Calculated properties

Calculations on an O atom (bonded to 2 In and 1 Zn; 3.78 Å from the defect) at interstitial H (charge -1; as H on metal; nearest metals Zn at 1.7 Å, In at 1.8 Å, Zn at 2.8 Å, Ga at 3.1 Å and In at 3.2 Å) in a-In–Ga–Zn–O with cation ratio In:Ga:Zn = 3:1:1 with DFT-r2SCAN (remark: not checked against measurements; a learned potential made the glass; usually not the lowest form at this charge; without the cell's charged background, about 0.2 eV higher per unit of positive charge; with the core hole its sign may differ) yield an O 1s binding energy shift in the initial-state approximation, relative to the O mean in the pristine film of -0.35 eV and an initial-state O 1s core-level shift (CLS) from the same atom's binding energy in the pristine structure of -0.12 eV.

With r²SCAN molecular dynamics, we obtain for one impact of a neutral 5 eV Cl atom on dimerized Si(100) (2×1) with a single Br chemisorbed on every dimer atom (incidence normal to the surface, impact site 0.1 Å from the uppermost Si atom, passing 0.77 Å from Br sitting 2.1 Å above the top and 0.10 Å from Si sitting at the top, target at 0 K, depths relative to the host's topmost atom, positive down) (remark: one trajectory, not a mean) a projectile KE after 1.3 fs of 5.29 eV, a projectile KE after 13 fs of 5.35 eV, a projectile KE after 24.7 fs of 5.35 eV, a projectile KE after 36.7 fs of 4.05 eV, a projectile KE after 45.6 fs of 1.42 eV and a projectile KE after 57.5 fs of 1.37 eV.

Calculations on adsorbed cyclo-C(CH3)(NCH3)N(CH3)Si on the (111) surface of nickel with r²SCAN+rVV10//rev-vdW-DF2 (remark: the same calculation in rev-vdW-DF2 missed its lab check; a bond is so stretched that an adsorbate may be little more than its pieces; some starts fell apart, so it may be short-lived) yield a formation energy referenced to gas-phase CH4, NH3, SiH4 and H2 of 3.31 eV.

With transition-state theory on r²SCAN+rVV10, we obtain for the reaction Si-O + CH3OH → Si-OCH3 + H-O of one molecule with one Si-O bond in porous OSG (SiCOH) network of composition Si27C18O45H54 with three Si atoms for every two methyl groups (attack on Si bonded to 3 O and 1 C, cleaving one typical 1.62 Å bond to O that bridges 2 Si at 150°) (remark: not checked against measurements; the glass is a bond-switching model; no tunnelling or back reaction) a log₁₀ A (pre-exponential factor A in s⁻¹, with zero-point correction, 900 °C) of 11.7.

Calculations on an O atom (bonded to 2 Ga and 1 Zn; to 3 Ga without the defect; 3.48 Å from the defect) at an O vacancy (charge 0; the missing O was bonded to 3 Ga and 1 Zn; nearest metals Ga at 1.4 Å, Ga at 1.8 Å, Zn at 2.6 Å, Ga at 2.8 Å and Ga at 3.5 Å) in amorphous GaZnO_x (Ga/Zn = 5/1) with DFT-r2SCAN (remark: not checked against measurements; a learned potential made the glass; includes a lasting rearrangement of the glass; with the core hole its sign may differ) yield an O 1s binding energy shift in the initial-state approximation, relative to the O mean in the pristine film of -0.32 eV and an initial-state O 1s core-level shift (CLS) from the same atom's binding energy in the pristine structure of -0.11 eV.

With DFT-r2SCAN, we obtain for an O atom (bonded to 1 In and 2 Ga at 1.82 to 2.23 Å) in amorphous In-Ga oxide (In:Ga = 1:5) (defect-free, quenched sample 5) (remark: such values missed their lab check; a learned potential made the glass) a C_Q (e²qQ/h) of ¹⁷O of 5.77 MHz and a η_Q of 0.40.

With ωB97X-D3(BJ), we obtain for the reactant-side complex (gas-phase protolysis, Ga(CH3O)2F + CH3OH → Ga(CH3O)3 + HF) (spin multiplicity 1) a H-F internuclear distance for the bond formed in going from reactants to products of 2.35 angstrom and a Mayer bond order (MBO) of the H–F bond created during the reaction of 0.00.

With r²SCAN+rVV10, we obtain for the reaction O-InMe2* + O → O-InOMe* + Me (ligand's substitution by a radical; following O-H* + InMe3 → O-InMe2* + CH4; the grafted In is bonded to one O and one OH of the surface) on hydroxylated bixbyite In2O3(111) with 3.4 bridging OH/nm² (lateral cell area of 1.78 nm²) a zero-point correction to ΔE_rxn, from the separated reactants to the separated products of -0.11 eV.

Calculations on an O atom (bonded to 2 In and 2 Zn; 2.72 Å from the defect) at interstitial H (charge -1; as H on metal; nearest metals In at 1.9 Å, Zn at 2.0 Å, In at 2.2 Å, In at 3.2 Å and In at 3.2 Å) in amorphous In-Zn oxide (In:Zn = 1:2) with HSE06 on r²SCAN geometries (remark: such values missed their lab check; a learned potential made the glass; usually not the lowest form at this charge) yield a C_Q (e²qQ/h) of ¹⁷O of 2.95 MHz.

With r²SCAN with HSE06 band edges, we obtain for interstitial Ag in ScAl7N8 in Cm (an ordered alloy) (remark: a lower state may be missing; a further charge may be stable; a charge may not be stable; the carriers may be the host's own) a highest thermodynamically stable charge state of 3 e.

With r²SCAN on r²SCAN+rVV10 geometries, we obtain for a C atom (bonded to 2 H, N and C; one of 4 alike) of intact adsorbed SiH2(NEt2)2 on Al2O3 (amorphous, 7.2 surface OH per nm²) (adsorption density 0.45 nm⁻²) (remark: one small patch, and a learned potential made the glass; the surface is metastable, as it has a lower form) a ground-state QTAIM charge of C of 0.33 e, a Bader charge on C in the core-hole state, including the charge of the hole of -0.77 e, a screening electrons gained by the adsorbate with the core hole (Bader count, which overstates charge transfer) of 0.09 and a range of initial-state C 1s core-level shifts among like atoms (max − min) of 0.15 eV.

With r²SCAN with HSE06 band edges, we obtain for a barium substitutional on boron in c-boron nitride (Δμ_i = 0 for all elements, relative to the elemental phases) (remark: not converged with the cell's size; not checked against measurements) a defect formation enthalpy with the Fermi energy at midgap of 19.46 eV and a ground-state defect charge for E_F − E_V = E_g/2 of -1 e.

Calculations on the reaction Ti(CH3)Cl3* → Ti(CH2)Cl3* + H* on Al-terminated γ-TiAl(110) precovered with 8.8 H per nm² (1.37 nm² cell) with optB88-vdW//rev-vdW-DF2 (remark: the same calculation in rev-vdW-DF2 missed its lab check on clean surfaces' barriers) yield an activation energy (E_a) relative to the adsorbed reactant state of 1.28 eV, a transition-state energy referenced to the vapor-phase reactant of -1.27 eV and a coverage-induced shift of the transition-state energy from its clean-surface value, both relative to the gas phase of -0.30 eV.

Calculations on the ligand transfer O* + SOBr2 → O-SOBr* + Br*, which hands Br to a top Mg atom (originally bonded to 5 O) on clean MgO(100) slab (A = 1.41 nm² per surface cell) with ωB97M-V//r²SCAN+rVV10 (remark: not checked against measurements; the ligand ends on another atom) yield a reaction energy with the separated reactants as the zero of energy of -1.61 eV.

With DFT-r2SCAN, we obtain for interstitial O next to interstitial O in β-Si3N4 in P63/m (net spin 0 μB at charge 0 and 1 μB at charge -1, in a metastable form at charge -1) (remark: a lower electronic state was found; such values missed their lab check) a photoluminescence linewidth at 0 K for recombination of a conduction-band electron with the defect in charge state 0 of 0.53 eV.

With RPBE + harmonic transition-state theory on rescaled r²SCAN geometries and vibrations, we obtain for diffusion of interstitial argon in Ir (iridium) in Fm-3m (at 1 bar Ar, assuming a dilute solution and no compound formation) (remark: not checked against measurements; the small cell strains the interstitial, raising its energy; the small cell strains the saddle, raising its energy) a log₁₀[Φ/(atoms m⁻¹ s⁻¹)] at 100 °C of -206.6, a log₁₀[Φ/(atoms m⁻¹ s⁻¹)] at 400 °C of -107.6 and a log₁₀[Φ/(atoms m⁻¹ s⁻¹)] at 800 °C of -61.6.